DFT-LDA gives MnTiSr$_2$O$_6$ (P4/mmm) ([110]–[001] shear strain: +4.5%) (remark: not the ground state; doubtful) a density of states within about 0.2 eV of the Fermi energy of 0.115 states/eV per atom and a spin polarization ratio near the Fermi energy of 87.50 %.

GGA-PBEsol gives WPO5 (Pnma) (-1% uniaxial strain along [010]) a total energy per atom referenced to zero strain of 0.787 meV per atom and a uniaxial stress (+ tensile, − compressive) of -1.538 GPa.